First-principles data

RbCaF3 (Pm-3m), (100) surface, another cut by DFT (r2SCAN) => surface energy 0.56 J/m²
ScAu2Sn (Fm-3m) by DFT (r2SCAN) => magnetic moment 0.00 μB per atom